1. SrSeO3 (space group P21/c): r2SCAN shear modulus 27.1 GPa, Young's modulus 69.3 GPa, Poisson ratio 0.28, density 4.45 g/cm³, hydrostatic bulk modulus 49.5 GPa, universal anisotropy index 1.5
2. Sr₂AuRhO₆ (space group No. 12): r2SCAN shear modulus 32.5 GPa, Young's modulus 89.1 GPa, Poisson ratio 0.37, density 6.87 g/cm³, hydrostatic bulk modulus 109 GPa, universal anisotropy index 6.1
3. TaZn₃Ga₃ (space group No. 166): r2SCAN shear modulus 67.6 GPa, Young's modulus 169 GPa, Poisson ratio 0.25, density 8.38 g/cm³, hydrostatic bulk modulus 110 GPa, universal anisotropy index 0.37
4. Y2SiS5 (space group P21/c): r2SCAN shear modulus 32.2 GPa, Young's modulus 83.6 GPa, Poisson ratio 0.30, density 3.60 g/cm³, hydrostatic bulk modulus 68.9 GPa, universal anisotropy index 0.55
5. C10H10Cd2N4O10 (space group P21/c): r2SCAN+rVV10 shear modulus 12.8 GPa, Young's modulus 33.6 GPa, Poisson ratio 0.32, density 2.70 g/cm³, hydrostatic bulk modulus 25.4 GPa, universal anisotropy index 2.2
6. Co₂Te₃ (space group No. 167): r2SCAN shear modulus 47.1 GPa, Young's modulus 117 GPa, Poisson ratio 0.24, density 7.93 g/cm³, hydrostatic bulk modulus 74.4 GPa, universal anisotropy index 0.09
7. CsMo3Br3Cl4 (space group P-31c): r2SCAN+U+rVV10 shear modulus 6.7 GPa, Young's modulus 17.3 GPa, Poisson ratio 0.30, density 4.17 g/cm³, hydrostatic bulk modulus 14.7 GPa, universal anisotropy index 1.6
8. Ta6W3Ru (space group P21/m): r2SCAN shear modulus 88.0 GPa, Young's modulus 236 GPa, Poisson ratio 0.34, density 17.2 g/cm³, hydrostatic bulk modulus 251 GPa, universal anisotropy index 0.13
9. SrPt₃Al₂ (space group No. 191): r2SCAN shear modulus 74.9 GPa, Young's modulus 191 GPa, Poisson ratio 0.27, density 11 g/cm³, hydrostatic bulk modulus 139 GPa, universal anisotropy index 0.06
10. ErMn₂O₅ (space group No. 55): r2SCAN+U shear modulus 93.6 GPa, Young's modulus 239 GPa, Poisson ratio 0.28, density 6.90 g/cm³, hydrostatic bulk modulus 173 GPa, universal anisotropy index 0.37 [experiment: density = 6.81 g/cm³ (X-ray)]
11. Sc₄PdCu₃ (space group No. 123): r2SCAN shear modulus 42.5 GPa, Young's modulus 112 GPa, Poisson ratio 0.32, density 5.76 g/cm³, hydrostatic bulk modulus 101 GPa, universal anisotropy index 0.16
12. Ta₂Nb₃Au (space group No. 123): r2SCAN shear modulus 44.3 GPa, Young's modulus 123 GPa, Poisson ratio 0.39, density 12.9 g/cm³, hydrostatic bulk modulus 191 GPa, universal anisotropy index 0.12
13. Y4Mg5Ni2 (space group P2/m): r2SCAN shear modulus 17.2 GPa, Young's modulus 45.7 GPa, Poisson ratio 0.33, density 3.67 g/cm³, hydrostatic bulk modulus 45.3 GPa, universal anisotropy index 1.2
14. BaSr₂Ir (space group No. 63): r2SCAN+rVV10 shear modulus 11.2 GPa, Young's modulus 28.3 GPa, Poisson ratio 0.27, density 5.54 g/cm³, hydrostatic bulk modulus 18.6 GPa, universal anisotropy index 0.65
15. Ti₃Ru₂Rh (space group No. 123): r2SCAN shear modulus 93.5 GPa, Young's modulus 246 GPa, Poisson ratio 0.32, density 8.56 g/cm³, hydrostatic bulk modulus 222 GPa, universal anisotropy index 0.12
16. LaNiRhIn (space group No. 51): r2SCAN shear modulus 25.7 GPa, Young's modulus 69.9 GPa, Poisson ratio 0.36, density 8.48 g/cm³, hydrostatic bulk modulus 82.2 GPa, universal anisotropy index 13
17. Zn₂InAs₂ (space group No. 164): r2SCAN shear modulus 23.5 GPa, Young's modulus 62.3 GPa, Poisson ratio 0.33, density 6.33 g/cm³, hydrostatic bulk modulus 59.8 GPa, universal anisotropy index 0.78
18. Y₈MgS₄ (space group No. 87): r2SCAN+rVV10 shear modulus 39.1 GPa, Young's modulus 97.3 GPa, Poisson ratio 0.24, density 4.30 g/cm³, hydrostatic bulk modulus 63.4 GPa, universal anisotropy index 0.38
19. Cr3Ni12Al (space group P4/mmm): r2SCAN shear modulus 97.8 GPa, Young's modulus 251 GPa, Poisson ratio 0.29, density 8.40 g/cm³, hydrostatic bulk modulus 195 GPa, universal anisotropy index 1.3
20. FeAl (space group No. 74): r2SCAN shear modulus 78.3 GPa, Young's modulus 198 GPa, Poisson ratio 0.26, density 5.39 g/cm³, hydrostatic bulk modulus 138 GPa, universal anisotropy index 2.8 [experiment: FeAl (Pm-3m): Young's modulus = 260 GPa, density = 5.56 g/cm³, bulk modulus = 138 GPa (298 K, isothermal)]
21. CaMg₅Pd₂ (space group No. 71): r2SCAN shear modulus 19.8 GPa, Young's modulus 52.3 GPa, Poisson ratio 0.32, density 3.55 g/cm³, hydrostatic bulk modulus 48.3 GPa, universal anisotropy index 1.3
22. LaAu₃ (space group No. 194): r2SCAN shear modulus 23.8 GPa, Young's modulus 65.3 GPa, Poisson ratio 0.37, density 13.3 g/cm³, hydrostatic bulk modulus 77.0 GPa, universal anisotropy index 1.1
23. V₅O₁₂ (space group No. 14): r2SCAN+U shear modulus 34.3 GPa, Young's modulus 83.2 GPa, Poisson ratio 0.21, density 2.97 g/cm³, hydrostatic bulk modulus 44.1 GPa, universal anisotropy index 0.52
24. YPd₅Au₂ (space group No. 139): r2SCAN shear modulus 46.2 GPa, Young's modulus 126 GPa, Poisson ratio 0.36, density 12.6 g/cm³, hydrostatic bulk modulus 149 GPa, universal anisotropy index 1.2